ordered Hf$_{0.5}$Zr$_{0.25}$Ti$_{0.25}$O$_{2}$ [P$\bar{4}$m2, tetragonal], at 1.5 GPa by PBE -> volume per atom 10.9 A^3/atom